Calculated properties

We ran GGA-PBEsol on TaNbC (P2/m) (under +1% of biaxial strain in the (001) plane ({10-10} on the underlying hexagonal axes)) and found that its lattice constant a is 4.982 Å, its lattice constant b is 3.133 Å and its lattice constant c is 5.333 Å.